First-principles data

LuVO3 in Pnma / DFT-r2SCAN / G-modulus 95 GPa / tensile modulus 246 GPa
Ti$_4$GaN$_3$ in P6$_3$/mmc / DFT-r2SCAN / G-modulus 158 GPa / tensile modulus 381 GPa
GaCr$_2$Hf$_3$N in Fd-3m / DFT-r2SCAN / G-modulus 97 GPa / tensile modulus 238 GPa
CdAuPtY in F-43m / r²SCAN+rVV10 / G-modulus 26 GPa / tensile modulus 72 GPa
Rh7IrAl8 in Pm-3m / DFT-r2SCAN / G-modulus 116 GPa / tensile modulus 296 GPa
pyr-iron trifluoride / r²SCAN+U / G-modulus 38 GPa / tensile modulus 95 GPa
Fe$_4$As$_2$O$_9$ in P321 / r²SCAN+U+rVV10 / G-modulus 33 GPa / tensile modulus 82 GPa
PbFe$_5$Y$_{12}$ in Immm / DFT (LDA) / G-modulus 32 GPa / tensile modulus 83 GPa
Fe$_6$TaP$_4$ in P-6m2 / DFT-r2SCAN / G-modulus 98 GPa / tensile modulus 244 GPa
Mn2B5 in P63/mmc / DFT-PBEsol / G-modulus 248 GPa / tensile modulus 583 GPa
SnCdSb$_2$ in Pmma / r²SCAN+rVV10 / G-modulus 16 GPa / tensile modulus 44 GPa
nickel metaborate (NiB$_2$O$_4$) in C2/c / r²SCAN+U / G-modulus 125 GPa / tensile modulus 313 GPa